{"compound": "GaZn6Cu", "space_group": "P4/mmm", "method": "DFT (r2SCAN)", "n(Ga 4p) per atom summed over filled states": 3.4, "occupied Ga 4p band center relative to the Fermi level [eV]": -4.14}
{"compound": "NbW", "space_group": "Cmmm", "method": "DFT (r2SCAN)", "n(Nb 4d) per atom summed over filled states": 4.3, "occupied Nb 4d band center relative to the Fermi level [eV]": -1.99, "n(W 5d) per atom summed over filled states": 4.9, "occupied W 5d band center relative to the Fermi level [eV]": -2.18}